At the HSE06 hybrid DFT level, HfMoWN3 in Imm2 (at 2.5 GPa) shows a calculated band gap E<sub>g</sub> of 0.0 eV. At the WC level, orthorhombic NiPt<sub>6</sub>Fe<sub>5</sub> in Cmmm, orthorhombic shows a density of states within about 0.4 eV of the Fermi energy of 0.871 states/eV per atom, a degree of spin polarisation around E<sub>F</sub> of -45.33 % and a highest spin magnetic moment among all atomic sites of 3.098 Bohr magnetons. According to HSE06 hybrid DFT, trigonal Mg<sub>5</sub>CdSe<sub>6</sub> in P3m1, trigonal has a calculated E<sub>g</sub> (direct) of 2.719 eV, a polycrystalline shear modulus in the Voigt-Reuss-Hill approximation of 17.46 GPa, an E<sub>Hill</sub> of 46.89 GPa, an elastic stiffness c11 of 78.31 GPa, an elastic stiffness c12 of 37.90 GPa and an elastic stiffness c13 of 32.76 GPa. According to BEEF-vdW, monoclinic Al<sub>4</sub>CuPtCaSr in C2, monoclinic (Amm2-type ordering) has a density of states within about 0.4 eV of the Fermi energy of 0.432 states/eV per atom. At the EAM (force field) level, Co3Pt2Cu2 in C2/m shows a polycrystalline shear modulus in the Voigt-Reuss-Hill approximation of 53.65 GPa, an E<sub>Hill</sub> of 146.3 GPa, a ν (Hill average) of 0.363, a longitudinal wave speed c<sub>L</sub> in a polycrystal of 4.276 km s⁻¹, a polycrystalline transverse sound velocity of 1.981 km s⁻¹ and a Debye characteristic temperature from elastic data of 289.8 K. At the EAM (force field) level, PtNi15 in P-6m2 shows a bulk elastic modulus of 171 GPa. At the PET-MAD-S 1.6 (machine-learned potential) level, orthorhombic SnCdAg<sub>2</sub>S<sub>2</sub>Se<sub>2</sub> in Aem2, orthorhombic shows an ω<sub>max</sub>(Γ) of the simulation cell of 313.6 1/cm and a total-energy difference E − E(ordered Fmm2) of 84.67 meV atom⁻¹. According to DFT (PBEsol), Ti2WAl2 in P4/mbm has a ΔE<sub>f</sub> of -0.1 eV per atom. At the BEEF-vdW level, hexagonal In<sub>2</sub>Se (diindium selenide) in P6<sub>3</sub>/mmc, hexagonal (remark: doubtful: it includes the strain energy of another functional's geometry) shows a ΔE<sub>f</sub> of -0.3 eV per atom. At the mBJ level, POCl3 in Pmn21 shows an onset energy of strong light absorption (abs. coeff. 10/μm) of 7.173 eV, a reflectance at 589 nm of 4.038 %, a RI at 589 nm of 1.503, an extinction coefficient at 589 nm of 0.000, a RI at 193 nm of 1.669 and an extinction coefficient at 193 nm of 0.077. According to r2SCAN-L, rhombohedral Ga<sub>2</sub>SSe<sub>2</sub> in R3m, rhombohedral has a density of states within about 0.2 eV of the Fermi energy of 0.190 states/eV per atom. According to TM, tetragonal Ag<sub>5</sub>Ti in P4/mmm, tetragonal (remark: doubtful: it includes the strain energy of another functional's geometry) has a ΔE<sub>f</sub> of 0.0 eV per atom. According to DFT (PBEsol), tetragonal Au<sub>5</sub>Ti<sub>3</sub> in P4/mmm, tetragonal has a net magnetic moment μ of 0.0 Bohr magnetons per atom. According to HSE06 hybrid DFT, orthorhombic Ga<sub>2</sub>MnSbO<sub>8</sub> in Cmmm, orthorhombic (20 GPa) has a V/N of 9 Å³ per atom. According to r2SCAN+SOC, tetragonal InFe<sub>7</sub>N<sub>2</sub> in P4/mmm, tetragonal has a density of states within about 0.2 eV of the Fermi energy of 0.730 states/eV per atom, a highest spin magnetic moment among all atomic sites of 2.943 Bohr magnetons and a largest magnitude of the atomic orbital moment μ<sub>L</sub> of 0.079 Bohr magnetons. According to rMS-RPBEl, rhombohedral Zr<sub>4</sub>HfCN<sub>4</sub> in R3m, rhombohedral (+1% [1-100] uniaxial strain) has a density of states within about 0.2 eV of the Fermi energy of 0.305 states/eV per atom. At the r2SCAN meta-GGA level, tetragonal NbCsRb<sub>2</sub>O<sub>4</sub> in I-42m, tetragonal (sheared by +3% between the [001] and [100] axes) shows an electron band mass of 0.53 m_0. At the HSE06 hybrid DFT level, Sr2FeNbO6 in C2/m (remark: not the ground state) shows a unit-cell parameter a of 9.695 Å, a b lattice parameter of 5.598 Å, a unit-cell parameter c of 5.622 Å, a theoretical density of 5.610 g/cm^3, an average nearest-neighbour interatomic distance of 2.092 Å and a lattice angle β of the conventional cell of 125.4 degrees. According to DFT (PBEsol), tetragonal Mo<sub>8</sub>Nb in I4/mmm, tetragonal ((001) plane strained biaxially by +1%, remaining dimensions unchanged) has a calculated band gap E<sub>g</sub> of 0.0 eV. At the HSE06+D3 level, orthorhombic CTe<sub>2</sub> (carbon ditelluride) in Pbcn, orthorhombic (biaxially strained by -2.4% in the (001) plane) shows a calculated band gap E<sub>g</sub> of 1.4 eV. At the HSE06 hybrid DFT level, tetragonal PtPdFe<sub>4</sub>B<sub>4</sub> in P4/m, tetragonal (spin-polarized, FM) shows a net magnetic moment μ of 1.1 Bohr magnetons per atom. At the TM level, B2 RuGa in Pm-3m (-1.5% biaxial strain in the (001) plane) shows a calculated band gap E<sub>g</sub> of 0.0 eV. At the MACE-MPA-0 (machine-learned potential) level, Al7N5As2 in R3m shows an elastic stiffness c44 of 6.60 GPa and a ν (Hill average) of 0.369. At the PET-OMat-S (machine-learned potential) level, tetragonal GaFeMo<sub>2</sub>N in P4/mmm, tetragonal (at the lattice parameters of Cr<sub>2</sub>FeGaN) shows a bulk elastic modulus of 420 GPa.